{"compound": "amorphous InGaZnO4", "system": "Zn atom (bonded to 4 O; 2.57 Å from the defect) at an O vacancy holding one H (charge +1; as H on metal; the missing O was bonded to 2 Ga and 2 Zn; nearest metals Zn at 1.7 Å, Ga at 1.7 Å, Ga at 2.3 Å, Zn at 2.6 Å and Zn at 3.6 Å)", "method": "LAK on r2SCAN geometries", "remark": "such values missed their lab check; a learned potential made the glass", "⁶⁷Zn C_Q [MHz]": -17.3}